Simulation summary

## monoclinic HfO2 in P21/c, No. 14, complex of nitrogen on the oxygen site and nitrogen on the oxygen site, charge -1, spin 1/2, on the O site with 4 Hf at a mean 2.20 Å and the O site with 4 Hf at a mean 2.20 Å, about Ci symmetry, nucleus: Hf with 5 O at 2.05 to 2.26 Å and 2 N at 2.11 to 2.25 Å, 2.11 Å from the atom with the most spin, mean of 2 alike
DD-PBE0 on HSE06 geometries results
remark: this charge is never the stable one; the isotropic part lacks core polarization
¹⁷⁷Hf isotropic hyperfine parameter a_iso: -23.7 MHz
¹⁷⁷Hf dipolar HFC A_dip (A∥ = A_iso + 2A_dip): 2.73 MHz

## hafnon (HfSiO4), complex of a hydrogen interstitial defect and a hafnium monovacancy, charge 0, spin 1/2, about C1 symmetry, nucleus: Hf with 8 O at 2.11 to 2.27 Å, 4.17 Å from the atom with the most spin
r²SCAN on HSE06 geometries results
remark: this charge is never the stable one; the isotropic part lacks core polarization
¹⁷⁷Hf isotropic hyperfine parameter a_iso: -1.48 MHz
¹⁷⁷Hf dipolar HFC A_dip (A∥ = A_iso + 2A_dip): 0.16 MHz

## HfZrO4 in Pc, No. 7, native oxygen interstitial, polar orthorhombic phase, Hf and Zr in alternate (001) planes, charge +1, spin 1/2, about C1 symmetry, nucleus: Hf with 7 O at 2.04 to 2.22 Å, 2.14 Å from the atom with the most spin
DD-PBE0 on HSE06 geometries results
remark: this charge is never the stable one; the isotropic part lacks core polarization
¹⁷⁷Hf isotropic hyperfine parameter a_iso: -3.43 MHz
¹⁷⁷Hf dipolar HFC A_dip (A∥ = A_iso + 2A_dip): 0.66 MHz